First-principles data

Formula	Space group	Theory	D_calc [g cm⁻³]	Energy of cohesion [eV per atom]
BeHgSiO4	I-4, no. 82	DFT-r2SCAN	6.12	5.14